First-principles data

Ru growth on Ru(10-15) by thermal ALD, half-cycle A: Ru(Me-amd)2(CO)<sub>2</sub>, half-cycle B: B<sub>2</sub>H<sub>6</sub>, doses: 10 Pa for 2 s then 100 Pa for 10 s, with 5 s purges, Me-amd: N,N'-dimethylacetamidinate by a mean-field microkinetic model on r2SCAN+rVV10//rev-vdW-DF2 (worse than guessing on published processes) (remark: this model missed its lab check; every site acts as a step edge in the model; the precursor already loosens a ligand as it lands; the model has no sink for the precursor's carbon, so any that stays limits growth; saturation is unsure, as dense layers rebuild the surface; no growth of Ru, with solid B favoured; that may be false, as this functional puts deposition too far uphill) → net growth per cycle (GPC) of Ru at 300 °C 0.00 atoms/nm², net growth per cycle (GPC) of Ru at 400 °C 0.017 atoms/nm²